First-principles data

CdHgSTe (space group #160)
functional: MACE-MPA-0 (machine-learned potential)
G_H: 13.36 GPa
Hill Young's modulus E_H: 35.98 GPa
C11: 61.17 GPa
C12: 29.02 GPa
C13: 26.14 GPa
C33: 65.85 GPa

KAgTl2O2 (space group Cm), on the lattice of KNaTl2O2
functional: r2SCAN meta-GGA
mean nearest-neighbour (NN) spacing: 2.403 Å
average distance from the Ag site to its 3 nearest neighbors: 2.354 Å

AlAuIn₂Sb₂P₂ (space group #1)
functional: DFT (PBEsol)
volume: 25.7 Å³/atom

Al₆CuIr₂ (space group #164)
functional: TM
formation enthalpy: -0.38 eV atom⁻¹

In₃NPSb (space group #8)
functional: DFT (PBEsol)
density of states within about 0.4 eV of the Fermi energy: 0.190 states/eV per atom
highest zone-center phonon frequency of the computed cell: 482.7 cm^-1

La₂CdBaO₅ (space group #71), with the lattice vectors of BaMgLa₂O₅
functional: r2SCAN+D3(BJ)-ATM
theoretical min. direct gap: 2.728 eV

Mg2ScCu (space group F-43m)
functional: r2SCAN meta-GGA
formation enthalpy: -0.07 eV atom⁻¹

Ga₄SrO₇ (space group #15), +1.5% strain applied along the [010] axis
functional: SCAN0
theoretical min. direct gap: 5.297 eV

Sr2CdO3 (space group Immm)
functional: MACE-MPA-0 (machine-learned potential)
remark: without LO-TO splitting
ω_max(Γ): 379 cm^-1

Hg4BiSb7 (space group P3m1)
functional: DFT (PBEsol)
volume: 28.0 Å³/atom

WSiC₂ (space group #160)
functional: PET-MAD-S 1.6 (machine-learned potential)
formation enthalpy: 0.21 eV atom⁻¹

AlInCl₆ (space group #5), -0.5% isotropic strain within the (001) plane
functional: r2SCAN+D3(BJ)
volume: 24.3 Å³/atom